DFT results

[r2SCAN] alpha-quartz SiO₂ (P3₂21), Zr–S complex (Zr_Si–S_O), total spin moment of 1 μB in the -1 charge state and 0 μB in the -2 charge state (remark: it has rearranged away from the named sites; such values missed their lab check): relaxation energy (charge -1, from the geometry of charge -2) = 2.08 eV